First-principles data

[r2SCAN+rVV10 on rescaled rev-vdW-DF2 geometries] Ag_Ni substitutional defect 0.7 Å beneath the Ni-terminated (100) surface of δ-Ni2Si, b < a < c setting, Ag relaxes off-site (remark: the same calculation in rev-vdW-DF2 missed its lab check on pure metals; the clean slab may be magnetic): substitution energy ΔE_sub (Ag source: solid Ag, Ni sink: bulk ferromagnetic Ni) = 0.80 eV
[ωB97M-V//PBE0-D3(BJ)] gas-phase reaction Te(iBu)2 → TeH(iBu) + Me2C=CH2 (remark: not checked against measurements): reaction enthalpy ΔHr at T = 298 K = 78.3 kJ mol⁻¹, Gibbs free energy of reaction at 298 K and 1 bar = 23 kJ mol⁻¹, Gibbs free energy of reaction at 500 K and 1 bar = -17 kJ mol⁻¹, Gibbs free energy of reaction at 700 K and 1 bar = -57 kJ mol⁻¹
[RPBE on rescaled rev-vdW-DF2 geometries] Ga in place of one Co atom 0.9 Å below the Co/Si-terminated CoSi(100) surface, Ga relaxes off the site (remark: the same calculation in rev-vdW-DF2 missed its lab check on pure metals): solute segregation energy (zero at the corresponding site 4.3 Å deep, negative where this site is more stable) = -1.76 eV
[LAK + Boltzmann transport with a constant relaxation time] La3Pd4 [R-3, no. 148], relaxed using the r2SCAN functional (remark: the same calculation in r2SCAN missed its lab check on Hall coefficients for a constant mean free path; the mean Hall coefficient's sign depends on the scattering that is assumed; so anisotropic that a polycrystal's value can lie far from the mean): weak-field ordinary Hall coefficient at 295 K with the magnetic field along the a axis = 1.13 ×10⁻¹⁰ m³/C, ordinary weak-field Hall coefficient at 295 K with the field along the c axis (negative for electron-like carriers) = 5.88 ×10⁻¹⁰ m³/C, orientation-averaged normal Hall coefficient at 295 K (low field, negative for n-type conduction) = 2.71 ×10⁻¹⁰ m³/C
[rev-vdW-DF2//r2SCAN+rVV10] Nb(110) with 7.3 F/nm² on the terrace, etch step *NbF4 + *F → NbF5(g) (the Nb is an adatom, and takes F from the terrace), 1.23 nm² slab cell (remark: not checked against measurements; a higher saddle may lie on the way): forward activation energy = 0.76 eV, activation energy of the reverse reaction, measured from the adsorbed products = 0.08 eV, overall energy barrier, desorption included (largest energy rise from any state to any later state) = 3.08 eV
[r²SCAN] amorphous ternary oxide containing gallium and zinc in a mole ratio of 1 to 1, Ga atom (bonded to 5 O; 2.99 Å from the defect) at interstitial H (charge -1; as H on metal; nearest metals Zn at 1.6 Å, Ga at 2.2 Å, Ga at 2.4 Å, Ga at 2.9 Å and Ga at 3.0 Å) (remark: such values missed their lab check; a learned potential made the glass; usually not the lowest form at this charge; the sign means little, as η is near 1): ⁷¹Ga quadrupole coupling C_Q (eQV_zz/h) = -18.1 MHz, EFG tensor asymmetry = 0.94
[r2SCAN+rVV10] hydrogenated amorphous silicon carbonitride (a-SiCN:H, 39 at.% H, Si36N22C28H54 cell), reaction Si-C + H2O → Si-OH + H-C of one molecule with one Si-C bond, transition state for one representative 1.89 Å Si–C bond, attacked Si coordinated by 3 N and 1 C, leaving C by 2 H and 2 Si at 107°, 110° and 115° to that bond (remark: the glass is a bond-switching model): imaginary frequency (rest of the glass fixed) = 1056 cm⁻¹, distance between the attacked Si and the leaving C = 2.41 Å, internuclear distance r between the attacked silicon and the oxygen of the attacking molecule = 1.95 Å, O–H distance (O from the molecule, H the transferred atom) = 1.25 Å, d(C_leaving–H_transferred) = 1.30 Å
[HSE] c-Si, Mn at an interstitial site, charge +2, spin 5/2, about Td symmetry, nucleus: Mn with 10 Si at 2.48 to 2.77 Å, part of the defect and with the most spin (remark: transition-metal guests' couplings missed their lab check; the orbital term is left out, and may be large): ⁵⁵Mn A-tensor principal component (smallest in magnitude) = -92.4 MHz, principal value of A(⁵⁵Mn) with the second-largest magnitude = -92.4 MHz, strongest principal component of the manganese-55 hyperfine interaction = -92.4 MHz, core-polarisation part of the ⁵⁵Mn Fermi contact term = -206 MHz
[r²SCAN] amorphous ternary oxide containing indium and gallium in a mole ratio of 1 to 1, O atom (bonded to 2 In and 2 Ga; 3.21 Å from the defect) at an O vacancy (charge 0; the missing O was bonded to 3 In and 1 Ga; nearest metals Ga at 1.8 Å, In at 1.8 Å, In at 2.2 Å, In at 2.5 Å and Ga at 3.3 Å) (remark: not checked against measurements; a learned potential made the glass; with the core hole its sign may differ): O 1s BE shift (initial state only) vs. mean O BE of the defect-free film = 0.67 eV, O 1s binding energy shift in the initial-state approximation, relative to the same atom without the defect = 0.04 eV
[LDA on r2SCAN+rVV10 geometries] freestanding HfO2 membrane with (111) faces and 5 cation layers, derived from the polar oIII polymorph (Pca2_1), polarized along c, with F⁻ and H⁺ adsorbed on the positive and negative surfaces respectively, each at a coverage of 1 per 45 Å² (remark: not checked against measurements; sensitive to the arrangement of H): difference in vacuum energy level, positively poled face minus negatively poled face = 1.36 eV
[transition-state theory on HSE06-D3(BJ)//r2SCAN+rVV10 with a ωB97M-V cluster correction] Ge(100)-(2×1):H with one H per dimer atom, etch step (*Ge)2(*GeH)GeH + H2O(g) → (*Ge)2(*GeH)Ge(OH) + H2(g) (H2O replacing H), A_cell = 1.28 nm² (remark: r2SCAN+rVV10 missed its lab check on barriers): log10 of the reaction rate per free site in s⁻¹ from the gas phase at 1 Torr and 25 °C = -27.2, log10 of the reaction rate per free site in s⁻¹ from the gas phase at 1 Torr and 250 °C = -14.3, log10 of the reaction rate per free site in s⁻¹ from the gas phase at 1 Torr and 600 °C = -7.3, log₁₀ of the surface reaction rate constant k (s⁻¹) from the adsorbed state at 25 °C = -21.7, log₁₀ of the surface reaction rate constant k (s⁻¹) from the adsorbed state at 250 °C = -7.6
[r2SCAN-D4/SMD//B3LYP-D4 with no outer waters] aqueous conversion of [HfCl(OH)3(H2O)2] (distorted octahedral, singlet) to [HfCl(OH)3(H2O)3] (capped octahedral, singlet), balanced with H2O(l) (remark: not checked against measurements): ΔG⦵ at 25 °C = 23.1 kJ mol⁻¹
[r2SCAN+rVV10] Y,Nb co-doped antipolar orthorhombic Pbca ZrO2 with 6.25% Y and 6.25% Nb on the cation sites, lattice-matched to the polar phase's (001) plane under 0% biaxial strain, own minimum-energy orientation, cation disorder from a single Zr28Y2Nb2O64 SQS: volume/cation = 33.71 Å³, σ∥ (mean in-plane stress, tensile positive) = -0.3 GPa
[LAK with a full core hole on r2SCAN geometries] a-InGaZnO (In:Ga:Zn = 1:2:1), O atom (neighbours Ga at 1.86 Å (which has 5 O), In at 2.08 Å (5 O), In at 2.08 Å (5 O)), melt-quench model no. 2, without defects, 1 eV smearing, energy calibration from the experimental ZnO peak position (remark: not checked against measurements; a learned potential made the glass): X-ray absorption cross-section σ at O K-edge peak 1 of 5 = 0.76 Mb, X-ray absorption cross-section σ at the 2nd of 5 O K-edge peaks = 0.64 Mb, O K-edge XAS peak height (absolute cross section, 3rd of 5 peaks) = 0.72 Mb, σ_peak (O K-edge, peak 4 of 5) = 0.55 Mb, σ_peak (O K-edge, peak 5 of 5) = 0.42 Mb
[CCSD(T)-corrected RPA+rSE//r2SCAN+rVV10] EtSH adsorbed on dried amorphous SiO2, with strained, exposed Si and 1.4 free OH per nm², adsorbed as the whole molecule, 0.69 per square nanometre (remark: this method missed its lab check; one small patch, and a learned potential made the glass; the surface is metastable, as it has a lower form; at best metastable, as a reacted form is lower in r2SCAN+rVV10): adsorption energy (negative if bound) = -0.88 eV
[r2SCAN+rVV10//rev-vdW-DF2] Mo(CO)6* + O* -> Mo(CO)5* + CO2* on Mo (321) (remark: the same calculation in rev-vdW-DF2 missed its lab check; a lower path, on which other bonds change too, may exist): activation barrier from reactants adsorbed at infinite separation = 2.25 eV